* gallium mononitride, point defect B_Ga, neutral, 1e20 defects/cm³: HSE06 (partly with r2SCAN force constants) + T-matrix and Boltzmann transport (remark: the same calculation in r2SCAN missed its lab check; from a small supercell, whose images affect the defect strongly) avg. phonon-defect scattering rate (ΔM only, f = 1 THz) 0.029 ns⁻¹, avg. phonon-defect scattering rate (ΔM only, f = 1.5 THz) 0.14 ns⁻¹, avg. phonon-defect scattering rate (ΔM only, f = 2 THz) 0.43 ns⁻¹, avg. phonon-defect scattering rate (ΔM only, f = 3 THz) 2.0 ns⁻¹, avg. phonon-defect scattering rate (ΔM only, f = 4 THz) 6.1 ns⁻¹, avg. phonon-defect scattering rate (ΔM only, f = 6 THz) 41 ns⁻¹
* AlN(0001) with 0.75 ML NH2 + 0.25 ML NH3 on the surface Al atoms, reaction N-H* + Hf(NMe2)4 → N-Hf(NMe2)3* + HNMe2 (Hf(NMe2)4 = tetrakis(dimethylamido)hafnium), 1.00 nm² cell, gas at 10 Pa: transition-state theory on optB88-vdW//r2SCAN+rVV10 (remark: r2SCAN+rVV10 missed its lab check on sticking probabilities; crowded by its periodic images; includes a surface proton's move; the polar slab has an unscreened field) log10(net TOF / s⁻¹) at 150 °C, without competing reactions -2.9, log10(net TOF / s⁻¹) at 250 °C, without competing reactions -3.2, log10(net TOF / s⁻¹) at 350 °C, without competing reactions -3.4, log10(net TOF / s⁻¹) at 450 °C, without competing reactions -3.5
* gas-phase dissociative ionization e⁻ + HfCp2(OH)2 → HfCp(OH)2 + Cp⁺ + 2 e⁻: r2SCAN-D4//ωB97X-D3(BJ) (remark: not checked against measurements) thermodynamic energy threshold E_thr at 0 K 11.70 eV
* wurtzite GaN doped with 29.2% Sc on the cation sites, stress-free, one quasi-random Ga34Sc14N48 cell: DFT-HSE06 (remark: not checked against measurements) thickness-mode electromechanical coupling coefficient kt² 7.4 %
* gas-phase dissociation nPrCOOH → CH2C(O)OH + C2H5, parent molecule: butyric acid: PBE0-D3(BJ)//ωB97X-D3(BJ) (remark: not checked against measurements) bond dissociation energy (BDE) at 0 K 3.48 eV
* gas-phase reaction SiH3N(C(CH3)(NCH3))(CH3) → SiHN(C(CH3)(NCH3))(CH3) + H2: r2SCAN+rVV10//PBE0-D3(BJ) (remark: the same calculation in ωB97M-V missed its lab check on main-group barriers) activation enthalpy ΔH‡ at 298 K, one step 212.2 kJ mol⁻¹
* isolated slab of 6 cation layers cleaved from bulk rutile TiO2 (P42/mnm) along the (101) plane, 2×1 cell, with 5 H2O taken up on each face per 50 Å² cell: r2SCAN+rVV10 (remark: not checked against measurements; some molecules are loosely bound and turn easily; sensitive to the arrangement of H) effective coordination number (ECN) in cation layer 1, counting from the face with higher E_vac 5.4, effective coordination number (ECN) in cation layer 2, counting from the face with higher E_vac 5.9, effective coordination number (ECN) in cation layer 3, counting from the face with higher E_vac 5.9, effective coordination number (ECN) in cation layer 4, counting from the face with higher E_vac 5.9, effective coordination number (ECN) in cation layer 5, counting from the face with higher E_vac 5.9, effective coordination number (ECN) in cation layer 6, counting from the face with higher E_vac 5.4
* rhombohedral aluminium trifluoride, point defect Cr_i: DFT-r2SCAN (remark: the guest may have taken a host atom's site) nearest-neighbour Cr–F distance, charge state +3 1.85 Å, nearest-neighbour Cr–F distance, charge state -1 2.06 Å, nearest-neighbour Cr–F distance, charge state -2 2.08 Å
* Si (space group Fd-3m), cleavage through a sheet of interstitial N in the (111) plane, 1.95 N per nm² or 1 per 4 primitive cells of the plane, neutral cell, cut between atomic planes 2.36 Å apart: r2SCAN+rVV10 on r2SCAN geometries (remark: not checked against measurements) W_sep(with N) − W_sep(pure) per N atom for rigid cleavage -0.15 eV, σ_max of the rigid traction–separation curve (estimated at the r²SCAN peak position) 25.0 GPa, relative shift of the maximum traction from the pure-crystal value, estimated at the opening of maximum traction in r2SCAN 9.8 %
* reaction Ru(acac)2(CO)2* → Ru(CH3C(O)CHC(CH2)O)(acac)(CO)2* + H* on Ru(0001) precovered with 1.3 acac per nm², 1.59 nm² cell, acac: acetylacetonate: r2SCAN+rVV10//rev-vdW-DF2 (remark: the same calculation in rev-vdW-DF2 missed its lab check on clean surfaces' barriers; the barrier may be too high, as the path starts above the reactants' lowest state) energy barrier for the surface reaction from the adsorbed initial state 0.43 eV, change in apparent activation energy relative to the clean surface, both measured from the gas phase 0.53 eV
* (Lu, Ta) co-doped monoclinic ZrO2 (P21/c) with 3.12% Lu and 3.12% Ta on the cation sites, stress-free, one quasi-random Zr30LuTaO64 cell: DFT-PBEsol (remark: not checked against measurements) relative energy with respect to the ferroelectric Pca2_1 phase -51.4 meV per formula unit
* the gas-phase reaction GeMe4 + HF → GeMe3F + CH4: transition-state theory on CCSD(T)//PBE0-D3(BJ) (remark: not checked against measurements; the barrier from the reactants' complex may be much higher) log10 of the rate per molecule in s⁻¹ at a co-reactant partial pressure of 100 Pa and 200 °C -14.3, log10 of the rate per molecule in s⁻¹ at a co-reactant partial pressure of 100 Pa and 300 °C -11.3, log10 of the rate per molecule in s⁻¹ at a co-reactant partial pressure of 100 Pa and 400 °C -9.1
* gaseous SbMe2(SMe), name: (methanethiolato)dimethylantimony: binary-encounter-Bethe (BEB) theory on Hartree-Fock orbitals with an ωB97M-V threshold (remark: not checked against measurements) total ionization cross section at an incident electron energy of 70 eV 17.4 Å², total ionization cross section at an incident electron energy of 100 eV 16.4 Å², total ionization cross section at an incident electron energy of 200 eV 12.4 Å², total ionization cross section at an incident electron energy of 500 eV 6.99 Å², total ionization cross section at an incident electron energy of 1000 eV 4.17 Å²
* titanium disilicide (space group Cmcm, orthorhombic), point defect Co_Si, the 4c Si site whose nearest neighbor is Si at 2.51 Å: r2SCAN + defect scattering theory (remark: not checked against measurements; its electronic state is unsure) Tr(Δρ0)/(3c) (c → 0) 81.3 μΩ cm per at.%, a-axis residual resistivity per atomic percent in the dilute limit 47.3 μΩ cm per at.%, Δρ0,b/c in the dilute limit 143 μΩ cm per at.%, out-of-plane (c-axis) residual resistivity per at.%, dilute limit 53.3 μΩ cm per at.%
* a-SiO2 slab with 4.1 surface OH per nm², reaction O-H* + Ru(PhEt)(Et-chd) → O-Ru(PhEt)(Et-chd·H)* (Ru(PhEt)(Et-chd) = (1-ethyl-1,4-cyclohexadiene)(ethylbenzene)ruthenium), 1.45 nm² cell: r2SCAN+rVV10 (remark: not checked against measurements; one patch of a glass that a learned potential made; the slab has a lower form) energy of the adsorbed products relative to the separated reactants -1.47 eV
* In-Ga-Zn oxide (amorphous, 5:1:6 metal atomic ratio), O atom (bonded to 3 In and 1 Zn; 3.33 Å from the defect) at an O vacancy (charge 0; the missing O was bonded to 1 In, 1 Ga and 1 Zn; nearest metals Zn at 1.5 Å, Ga at 1.7 Å, In at 2.7 Å, Zn at 3.2 Å and Zn at 3.4 Å): DFT-r2SCAN (remark: not checked against measurements; a learned potential made the glass; it may ionize in a larger cell; with the core hole its sign may differ) initial-state ΔBE(O 1s) vs. the O mean in the defect-free film -0.17 eV, O 1s BE shift (initial state only, same atom, defective minus pristine) -0.24 eV
* indium gallium zinc oxide (space group P2/m, monoclinic), vanadium substitutional on Ga, Ga and Zn ordered in rows, charge +1, spin 1/2, about Cs symmetry, nucleus: V with 5 O at 1.71 to 2.12 Å, part of the defect and with the most spin: DFT-HSE06 (remark: not checked against measurements) ⁵¹V quadrupolar coupling constant -8.33 MHz, quadrupole asymmetry parameter 0.04
* amorphous Ga-Zn-O with Ga:Zn = 1:5, Zn atom (bonded to 4 O; 3.02 Å from the defect) at interstitial H (charge -1; as H on metal; nearest metals Zn at 1.7 Å, Zn at 2.0 Å, Zn at 2.2 Å, Zn at 3.0 Å and Ga at 3.2 Å): DFT-r2SCAN (remark: not checked against measurements; a learned potential made the glass; usually not the lowest form at this charge; without the cell's charged background, about 0.2 eV higher per unit of positive charge; with the core hole its sign may differ) initial-state ΔBE(Zn 1s) vs. the Zn mean in the defect-free film -0.14 eV, Zn 1s BE shift (initial state only, same atom, defective minus pristine) -0.03 eV
* aqueous-phase scission of the gallium–oxygen bond in Ga(OH)2(H2O)-OGa(OH)2(H2O) (a molecular model for Ga2O3) by the H2PO4⁻ ion, 3 further explicit waters, etchant at 1 mol/L, a path on which the metal first binds the new group: r2SCAN-D4/SMD//B3LYP-D4 (remark: this method missed its lab check; includes the metal's uptake of water; the metal may hold too few waters; forms with a further bridge, which can be much lower, were left out) complexation free energy at 25 °C (reactant complex minus separated reactants) -34.1 kJ mol⁻¹, ΔG_TS1 relative to the sum of the isolated reactants (Ga–O bond making, T = 25 °C) -6.1 kJ mol⁻¹, ΔG(INT) relative to isolated reactants (bond unbroken, new metal-bound group other than H₂O, T = 25 °C) -48.6 kJ mol⁻¹, ΔG of TS2 vs. separated reactants (Ga–O cleavage, 25 °C) -28.3 kJ mol⁻¹, G_rel of the product complex (25 °C, reference: infinitely separated reactants) -32.5 kJ mol⁻¹
* amorphous In-Ga-Zn oxide (In:Ga:Zn = 2:1:2), O atom (bonded to 2 In and 2 Zn; 3.09 Å from the defect) at interstitial H (charge +1; as a hydroxyl; nearest metals In at 2.5 Å, Zn at 2.7 Å, In at 2.8 Å, Ga at 2.9 Å and In at 3.1 Å): HSE06 on r2SCAN geometries (remark: such values missed their lab check; a learned potential made the glass) C_Q(¹⁷O) -2.86 MHz
* Cl_O substitution in the W(110)/amorphous HfO2/W(110) sandwich containing 6.2 extra O per nm², 1.6 Å from the electrode's outer plane at interface 1, at a site bonded to 1 Hf + 2 W, 8.8×10¹³ per cm²: DFT-HSE06 (remark: one site in one model; includes a wider rearrangement of the stack; only its sign was checked against measurements) electron Schottky barrier shift (positive if the effective work function rises) -0.13 eV
* tBuNH2 adsorbed on bare Co(0001), coverage 1.19 per nm², intact: r2SCAN+rVV10 Bader charge on the adsorbate (net, positive for electron loss) 0.06 e, work function change upon adsorption -1.46 eV, magnitude of the net Hirshfeld spin moment on the adsorbate 0.05 μB
* HfZrO4 (space group Pc), F on O's site next to interstitial H, polar orthorhombic phase, Hf and Zr in alternate (001) planes, charge +1, spin 1/2, on the O site with 1 Hf and 2 Zr at a mean 2.11 Å, about C1 symmetry, nucleus: F with 2 Zr at 2.20 to 2.30 Å, 1 Hf at 2.25 Å and 1 O at 2.46 Å, part of the defect, 2.2 Å from the atom with the most spin: r2SCAN on HSE06 geometries (remark: this charge is never the stable one; in a test radical the isotropic part was over 25% off the all-electron value) ¹⁹F isotropic hyperfine interaction A_iso 5.13 MHz, axial component b of the fluorine-19 hyperfine interaction (A∥ = a_iso + 2b) 6.45 MHz
* three-step thermal ALD of Ir on the Ir(111) surface with sequential IrH(CO)4, O2 and CH3OH exposures, doses: 10 Pa for 2 s then 100 Pa for 10 s then 100 Pa for 10 s, with 5 s purges: a mean-field microkinetic model on optB88-vdW//rev-vdW-DF2 (worse than guessing on published processes) (remark: this model missed its lab check; the model has no sink for the precursor's carbon, so any that stays limits growth; unlimited, CVD-like growth from an endless supply of gas, with solid C favoured) net growth per cycle (GPC) of Ir at 100 °C 6.9 atoms/nm², net growth per cycle (GPC) of Ir at 200 °C 3000 atoms/nm², net growth per cycle (GPC) of Ir at 300 °C 120000 atoms/nm²